Calculated properties

Task: estimate the r²SCAN+rVV10 result for the etch step COF2(g) → COF (on 1 Si) + F (on 1 Si) (COF2 breaking its C-F bond) on bare Si(111), with adatoms and rest atoms (2×2) (1.54 nm² cell) (remark: other bonds change too; the saddle covers only a later part of the step).
Answer: zero-point correction to the transition-state energy (relative to the separated reactants) -0.04 eV